Calculated properties

Compound & Symmetry & Method & Volume [Å³/atom] \\
\hline
cubic CsF$_6$MnNa & F-43m & MACE-MPA-0 (machine-learned potential) & 18.5 \\
rhombohedral Mg$_2$O$_6$SiTi & R3 & rigid-ion Morse (force field) & 9.6 \\